Simulation summary

We ran DFT-PBEsol on neutral V(Fe) (next to 3 Fe, 8 Ni and 1 Si) in Fe5Ni6Si [C2/m] (periodic cell with 24 atoms) and found that its electronic density of states near the Fermi level (within about 0.4 eV) is 0.879 states/eV per atom, its spin polarization near EF is -33.16 %, its net spin magnetization integrated over the cell is 27.89 μB and its maximum local spin moment is 2.678 μB.
When P(N) in C2CsI3N2 [Pmmn] (substituted fraction x = 1/8) is calculated with DFT-PBEsol (remark: doubtful: the cell isn't fully relaxed), the substitution energy is 1.68 eV.
When Si(P) in Ag4CaP2 [Cmmm] (doped with 25% silicon) is calculated with DFT (LDA), the electronic density of states near the Fermi level (within about 0.4 eV) is 0.234 states/eV per atom.
We ran DD-RSH-CAM on neutral V(Na) in AlCa3Na3Sb4 [P63mc] (periodic cell with 44 atoms) (remark: doubtful) and found that its net spin magnetization integrated over the cell is 1 μB.
We ran DFT-r2SCAN on Sn substituting for Si in Nb3Si2 [P4/mbm] (1 in 12) and found that its a-axis length is 6.782 Å, its unit cell dimension c is 3.525 Å, its mean dopant-site bond length (CN = 9) is 2.754 Å and its ΔV_atom/V_atom is 2.092 %.
When Ru substituting for Sn in L12 Pt3Sn [Pm-3m] (1 in 8) is calculated with HISS, the electronic density of states near the Fermi level (within about 0.4 eV) is 0.254 states/eV per atom, the spin polarization near EF is -36.36 % and the maximum local spin moment is 3.289 μB.
When ZrRhZnIn [F-43m] is calculated with MS-B86bl, the electronic density of states near the Fermi level (within about 0.4 eV) is 0.413 states/eV per atom.
When neutral V(As) (site 2 of 3) in As4AuBa2Cu3 [P-4m2] (40-atom simulation cell, with respect to the elemental phases) is calculated with DFT-r2SCAN, the formation energy is 0.83 eV.
When ordered Ta1.5Nb0.5V3Si3 [Amm2] is calculated with DFT-HSE06, the electronic density of states near the Fermi level (within about 0.4 eV) is 0.431 states/eV per atom.
When Cu(Ni) in H6K2NiPd [P-3m1] (substituted fraction x = 1/6) is calculated with MS-PBEl (remark: doubtful: it includes the strain energy of another functional's geometry), the substitution energy is 0.76 eV.
We ran DFT-PBEsol on RuPt2Ni2Al5 [P4mm] and found that its electronic density of states near the Fermi level (within about 0.4 eV) is 0.396 states/eV per atom.
We ran DFT-r2SCAN on rhombohedral CuLaO3 and found that its electronic density of states near the Fermi level (within about 0.4 eV) is 0.244 states/eV per atom.
When As substituting for Si in Zr5Sn3Si [P63/mcm] (1 in 4) is calculated with r2SCAN+D3(BJ), the substitution energy is -0.82 eV.
We ran DFT-r2SCAN on neutral Al(Ag) in AgAl2Cu4Ni [R3m] (periodic cell with 32 atoms) and found that its electronic density of states near the Fermi level (within about 0.4 eV) is 0.299 states/eV per atom.
When Hf(Zn) in wurtzite SZn [P63mc] (substituted fraction x = 1/18) is calculated with DFT-r2SCAN (remark: doubtful: the moment doesn't fit the electron count, so bands are partly filled on this k-mesh), the net spin magnetization integrated over the cell is 1.75 μB and the maximum local spin moment is 0.760 μB.
We ran DFT-HSE06 on neutral Pt(Pd) in PdPtS4 [P21/c] (24-atom simulation cell, with respect to the elemental phases) (remark: doubtful: it includes the strain energy of another functional's geometry) and found that its formation energy is -0.10 eV.